First-principles data

An interstitial nitrogen atom in c-In2O3 (total spin moment of 2 μB in the +1 charge state and 1 μB in the 0 charge state) was studied in r2SCAN + one-dimensional multiphonon theory with HSE06 coupling (remark: from an extrapolated curve; other routes probably dominate; such values missed their lab check badly, and real capture can be far faster), where its direct nonradiative multiphonon electron capture cross section at T = 300 K, initial charge state +1 equals 5.1e-20 cm².
Rh on Ti's site in cubic SrTiO3 (Pm-3m) (with the pure elements as reservoirs) was studied in hybrid DFT (HSE06) (remark: a hybrid suits this metal reservoir poorly; not checked against measurements), where its formation energy ΔEf with the Fermi level at the center of the bandgap equals 7.37 eV, its lowest-formation-energy charge state at midgap equals -1 e, its E_f(q = +2, EF = E_VBM) equals 6.36 eV, its E_f(q = +1, EF = E_VBM) equals 6.90 eV, its E_f(q = 0, EF = E_VBM) equals 7.84 eV and its E_f(q = -1, EF = E_VBM) equals 9.04 eV.
Within RPBE+D4, interfacial Al in the Ru(0001)/two-layer graphene coincidence supercell (one solute atom per 0.82 nm², matched at 13:16 surface cells, rotated by 13.9°, graphene strained by -1% and -1%) (remark: the same calculation in r2SCAN missed its lab check; an idealized interface, with no sites tried inside the graphene; its dispersion energy is unsure; its electronic state is unsure) is found to have a Rice-Wang embrittlement energy per solute atom, signed negative for embrittlers and positive for cohesion enhancers, solute ending up on the Ru fracture surface of -0.08 eV.
An O atom (bonded to 3 Ga; 3.45 Å from the defect) at an O vacancy (charge 0; the missing O was bonded to 3 Ga; nearest metals Ga at 1.5 Å, In at 2.2 Å, Ga at 2.8 Å, Ga at 2.9 Å and Ga at 3.4 Å) in amorphous oxide of In and Ga in the atomic ratio 1:2 was studied in HSE06 on r2SCAN geometries (remark: such values missed their lab check; a learned potential made the glass), where its ¹⁷O quadrupole coupling constant (C_Q) equals 5.63 MHz.
Mn on Ga's site in GaAl3P4 (P-43m) (an ordered alloy) was studied in hybrid DFT (HSE06) (remark: this method missed its lab check on levels), where its photoluminescence linewidth at 300 K for recombination of a conduction-band electron with the defect in charge state 0 equals 0.28 eV.
Within RPBE//rev-vdW-DF2, CH2CH2I adsorbed on Ir(111) precovered with 1.9 (EtCp) per nm² (1.61 nm² cell) (remark: the same calculation in rev-vdW-DF2 missed its lab check on clean surfaces) is found to have a formation energy (gas-phase references: CH4, HI, H2) of 2.08 eV.
Within hybrid DFT (HSE06), Te on As's site next to a vacancy of Ga in zinc-blende GaAs (F-43m) (charge 0, spin 1, about C3v symmetry, nucleus: Ga with 4 As at 2.45 to 2.46 Å, 4.85 Å from the atom with the most spin, mean of 3 alike) (remark: the ground state is unsure; probably depends on the cell's size; the isotropic part lacks core polarization) is found to have a ⁶⁹Ga A-tensor eigenvalue of least magnitude of -6.62 MHz, an intermediate-magnitude principal value of the ⁶⁹Ga hyperfine tensor of -6.92 MHz and a ⁶⁹Ga A-tensor eigenvalue of largest magnitude of -7.20 MHz.
An ordered monolayer of the phosphonic acid C10H6F17O3P (R-PO(OH)2 → RPO3H* + H*, R = 1H,1H,2H,2H-perfluorodecyl, H* on a surface anion) on bare β-Ga2O3(010) (areal density 2.91 nm⁻², 2-molecule supercell) was studied in rev-vdW-DF2 (remark: protons moved, so the layer isn't quite the equation's product; includes a rearrangement of the surface), where its total number of gauche linkages in the tails equals 0 per cell, its avg. no. of bonds to substrate equals 2.5 per molecule and its average distance from the adsorbate's O to the surface Ga atoms it is bonded to equals 2.00 angstrom.
chlorine substituting for oxygen in amorphous indium gallium oxide with In:Ga = 1:5 was studied in DFT (r2SCAN) (remark: a learned potential made the glass; not checked against measurements; some of its traps are shallow in r2SCAN, and may ionise in a larger cell), where its SD of the (+1/-1) CTL over sites equals 0.35 eV.
An O atom (in C4H12NO3Si; bonded to 2 O; accepting an H bond from O) of the adsorbed product of the step O-SiH2(NHtBu)* + O3 → O-SiH(NHtBu)(OOOH)* (earlier: SiH2(NHtBu)2 binds at O-H and loses NHtBu as tBuNH2) on (101)-oriented α-cristobalite SiO2 with a single-silanol surface concentration of 4.9 × 10¹⁴ cm⁻² (adsorbed at a surface density of 0.61 × 10¹⁴ per cm²) was studied in r2SCAN ΔSCF on r2SCAN+rVV10 geometries (remark: its lab check passed, but had no case like this; the product may have lower forms), where its O 1s initial-state shift vs. the substrate line equals 3.31 eV.
A Ga atom (bonded to 5 O; 3.55 Å from the defect) at an O vacancy with one H 2.3 Å away (charge +1; as H on metal; the missing O was bonded to 1 In, 1 Ga and 2 Zn; the metals nearest to the vacant site are Ga at 2.0 Å, Zn at 2.2 Å, Zn at 2.4 Å, In at 3.0 Å and Ga at 3.1 Å) in non-crystalline InGaZnO4 was studied in DFT (r2SCAN) (remark: not checked against measurements; a learned potential made the glass; without the cell's charged background, about 0.2 eV higher per unit of positive charge; with the core hole its sign may differ), where its Ga 1s binding energy shift without final-state effects, relative to the Ga average in the defect-free film equals 0.06 eV and its initial-state Ga 1s core-level shift (CLS) from the same atom's binding energy in the pristine structure equals -0.05 eV.
Within hybrid DFT (HSE06), the polar Pca2₁ phase of Hf0.5Zr0.5O2 with 12.5 cat.% Pr and compensating vacancies on 3.12% of O sites (no applied stress, one SQS realization with cell contents Hf14Zr14Pr4O62) (remark: not checked against measurements) is found to have a unit-cell edge length a of 5.303 angstrom, a cell length b of 5.109 angstrom and a c of 5.166 angstrom.